| Crystal | Symmetry | Method | Result |
|---|---|---|---|
| Ca5Pd4Pt | P4/mmm | DFT (r2SCAN) | interband imaginary permittivity ε″ at 3 eV 5.3; interband imaginary permittivity ε″ at 5 eV 3.4 |
| ScMgZrPd | P4mm, no. 99 | DFT (r2SCAN) | interband imaginary permittivity ε″ at 3 eV 11; interband imaginary permittivity ε″ at 5 eV 6.2 |
| K2TlAs | Pbcm, no. 57 | r2SCAN+rVV10 | interband imaginary permittivity ε″ at 3 eV 12; interband imaginary permittivity ε″ at 5 eV 4.6 |
| NaRh2GeAs | I4mm, no. 107 | DFT (r2SCAN) | interband imaginary permittivity ε″ at 0.5 eV 21; interband imaginary permittivity ε″ at 0.75 eV 24; interband imaginary permittivity ε″ at 1 eV 18; interband imaginary permittivity ε″ at 1.25 eV 17; interband imaginary permittivity ε″ at 1.5 eV 13; interband imaginary permittivity ε″ at 2 eV 16 |
| Sr10As4O3 | I4/mmm, no. 139 | r2SCAN+rVV10 | interband imaginary permittivity ε″ at 3 eV 4.6; interband imaginary permittivity ε″ at 5 eV 5.9 |
| KIrP | P4/nmm | r2SCAN+rVV10 | interband imaginary permittivity ε″ at 0.5 eV 3.1; interband imaginary permittivity ε″ at 0.75 eV 10; interband imaginary permittivity ε″ at 1 eV 13; interband imaginary permittivity ε″ at 1.25 eV 8.1; interband imaginary permittivity ε″ at 1.5 eV 8.0; interband imaginary permittivity ε″ at 2 eV 4.2 |
| CaLaPd2P2 | P6_3/mmc, no. 194 | DFT (r2SCAN) | interband imaginary permittivity ε″ at 3 eV 11; interband imaginary permittivity ε″ at 5 eV 7.2 |
| ZrPd6Au5 | Cmmm | DFT (r2SCAN) | interband imaginary permittivity ε″ at 3 eV 14; interband imaginary permittivity ε″ at 5 eV 5.6 |